First-principles data

1. Mg₂AlNbO₆ (Fm3̄m, no. 225): DFT (LDA) mean atomic volume 10.5 Å³/atom